Computed values

| crystal | symmetry | system | method | remark | CBM depth below vacuum [eV] |
|---|---|---|---|---|---|
| GdVO3 | Pnma | (100) surface, 5.6 Å film | r²SCAN | not the ground state | 2.90 |